DFT results

gaseous Ag(CNMe)⁺, singlet, cation of: (methyl isocyanide)silver | ωB97X-D3(BJ) | zero-point energy 1.292 eV | lowest harmonic wavenumber 125 cm-1 | highest harmonic wavenumber 3199 cm-1
the reaction CH2NH* → CH2N* + H* on Ru(0001) | RPBE//rev-vdW-DF2 (remark: not checked against measurements) | reaction energy (each species adsorbed separately) -0.59 eV
Au (space group Fm-3m), substrate-free layer, 0.44 nm thick, parallel to the (110) plane, 3-atomic-layer-thick film | PBEsol on rescaled r2SCAN geometries (remark: this method missed its lab check on elements' work functions) | work function 5.23 eV
*CH3CH(CH3)NCHCNCH(CH3)CH3 → *CH3CH(CH3)NCHC + *CH3CH(CH3)N on the Si-terminated (111) facet of CoSi2 | harmonic transition-state theory on rev-vdW-DF2 (remark: this method missed its lab check on barriers) | log10 of the forward rate constant in s⁻¹ (200 °C) 1.2 | log10 of the forward rate constant in s⁻¹ (300 °C) 3.2 | log10 of the forward rate constant in s⁻¹ (400 °C) 4.7 | log10 of the backward rate constant in s⁻¹ (300 °C, per site at unit coverages) 6.6
rupture of the silicon–silicon bond in a SiH(SiH3)2-SiH3 cluster representing silicon by HO2⁻ in aqueous medium without loss of the oxygen–oxygen bond, explicit solvation by 3 further H2O, 1 mol dm⁻³ etchant, by an associative mechanism | LC-ωPBE-D3(BJ)/SMD//B3LYP-D4 (remark: this method missed its lab check) | Gibbs energy of the reactant complex relative to the separated reactants (25 °C) 28.4 kJ/mol | Gibbs energy of the first transition state relative to the separated reactants (Si-O forms, 25 °C) 41.6 kJ/mol | Gibbs energy of the intermediate relative to the separated reactants (adduct, 25 °C) 34.1 kJ/mol | Gibbs energy of the second transition state relative to the separated reactants (Si-Si breaks and H transfer, 25 °C) 101.5 kJ/mol | Gibbs energy of the product complex relative to the separated reactants (25 °C) -22.5 kJ/mol
baddeleyite-type HfO2, defect pair of a Mg dopant on a Hf site and an interstitial Cu atom (Mg_{Hf}–Cu_{i}), global-minimum configuration found for each charge state | HSE06 (remark: the supercell may bias an open shell's anisotropy; not checked against measurements) | transition level above the valence band top at a hydrostatic volume change of -1.5% (0/-1) 3.204 eV | transition level above the valence band top at a hydrostatic volume change of +1.5% (0/-1) 3.164 eV | transition level above the valence band top at -2% biaxial strain in the (001) plane (0/-1) 3.191 eV | transition level above the valence band top at +2% biaxial strain in the (001) plane (0/-1) 3.191 eV | transition level above the valence band top at -1% strain under uniaxial stress along [100] (0/-1) 3.193 eV | transition level above the valence band top at +1% strain under uniaxial stress along [100] (0/-1) 3.171 eV
O3 adsorbed on bare NiSi(010), in the setting Pnma, whose b is the shortest axis, coverage 0.89 per nm², reacted: split into O (on Si) and 2 × O (on Ni and Si), 2 O-O bonds opened | r2SCAN+rVV10 (remark: not checked against measurements; the thin slab distorts; the surface is metastable, as it has a lower form; other products may be lower) | reactive adsorption energy from the gas (negative if exothermic) -12.46 eV
HfAl (space group Cmcm), jump of one host Hf atom into a neighboring Hf vacancy, 3.25 Å jump with fractional vector 1, 0, 0 | r2SCAN + a wind-force scattering model (remark: this method missed its lab check; its sign is often wrong in transition metals) | electron-wind coefficient K, the wind's effective charge times the resistivity (negative if pushed along the electron flow) (current along the jump) 69 μΩ cm
a-GaZnO (Ga:Zn = 2:1), Zn atom (neighbours O at 1.98, 1.98, 2.06 and 2.15 Å; nearest metal Ga at 2.82 Å; 2.01 Å from the defect) at an O vacancy (charge +1; the missing O was bonded to 2 Ga and 1 Zn; nearest metals Ga at 1.6 Å, Zn at 2.0 Å, Ga at 2.5 Å, Zn at 2.9 Å and Ga at 3.1 Å) | r2SCAN (remark: not checked against measurements; a learned potential made the glass; the isotropic part lacks core polarization; this form is never the stable one in HSE06) | isotropic ⁶⁷Zn hyperfine coupling 41.9 MHz | principal ⁶⁷Zn hyperfine value (smallest in size) 37.2 MHz | principal ⁶⁷Zn hyperfine value (middle in size) 40.4 MHz | principal ⁶⁷Zn hyperfine value (largest in size) 48.1 MHz
hydroxylated monoclinic ZrO2(-111), with 4.5 bridging OH per nm², reaction O-H* + (O)2Zr(NMe2)2* → (O)3Zr(NMe2)* + HNMe2 (later ligand exchange; following O-H* + Zr(NMe2)4 → O-Zr(NMe2)3* + HNMe2 and then O-H* + O-Zr(NMe2)3* → (O)2Zr(NMe2)2* + HNMe2; the grafted Zr is bonded to four O of the surface), 1.33 nm² cell | rev-vdW-DF2//r2SCAN+rVV10 (remark: not checked against measurements; may be largely strain) | desorption energy of the gaseous product 1.53 eV
bilayer of WSSe (S-W-Se from the bottom) on MoSSe (Se-Mo-S from the bottom) in AbA CaC stacking, bottom-up stacking notation, uppercase anions, strained into a commensurate 1×1 cell | rev-vdW-DF2 (remark: not checked against measurements) | valence band maximum relative to the vacuum above -4.746 eV | conduction band minimum relative to the vacuum above -3.772 eV
decomposition of adsorbed SiI2N(C(CH3)(NCH3))(CH3) to adsorbed Me-amd and SiI2 on Ni-terminated δ-phase Ni2Si(100) (lattice parameters b < a < c), Me-amd: N,N'-dimethylacetamidinate | harmonic transition-state theory on RPBE//rev-vdW-DF2 (remark: a bond is so stretched that an adsorbate may be little more than its pieces; the barrier may be too low, as DFT didn't follow the whole path) | log10 of the backward rate constant in s⁻¹ (300 °C, per site at unit coverages) 6.8